Calculated properties

## V3Co2NiSi3 (No. 156), ε = +1.6% along [1-100], all other strain components zero
DFT (PBE) results
computed E_gap: 0.0 eV